{"compound": "tetragonal CrAu2", "space_group": "I4/mmm, tetragonal", "system": "uniaxially strained by -1.2% along [001]", "method": "LDA (VWN)", "computed band gap [eV]": 0.00}